{"formula": "Eu2H3F", "sg": "P-3m1", "xc": "SevenNet-l3i5 (machine-learned potential)", "remark": "without LO-TO splitting", "top zone-centre optical mode [cm-1]": 1237}
{"formula": "CrB-type YSi", "case": "under +0.75% shear between [001] and [010]", "xc": "rMGGAC", "DOS within ~0.2 eV of E_F [states/eV per atom]": 0.446, "average Fermi velocity [10⁵ m/s]": 4.998}
{"formula": "tetragonal Ni3Cu5", "sg": "P4mm, #99", "case": "+1% [110] uniaxial strain", "xc": "LDA", "DOS within ~0.2 eV of E_F [states/eV per atom]": 0.931}
{"formula": "trigonal SiSb4S7", "sg": "P-3m1, #164", "xc": "r2SCAN", "hole effective mass (harmonic mean over directions) [m_0]": 0.487}
{"formula": "Ru4PtGa5", "sg": "P4/mmm", "xc": "WC", "enthalpy of formation [eV/atom]": -0.3}
{"formula": "orthorhombic MoO3", "sg": "Cmcm, #63", "xc": "r2SCAN+rVV10", "first-shell O bond distance (max.) [Å]": 1.936}
{"formula": "triclinic TaVTi2Se8", "sg": "P-1, #2", "case": "same cell size and shape as TaVSn2Se8", "xc": "SCAN+rVV10", "magnetic moment per atom [μB per atom]": 0.2}
{"formula": "orthorhombic Ag2HgGeTe4", "sg": "Pmn21, #31", "xc": "PBEsol", "mean atomic volume [Å3/atom]": 31}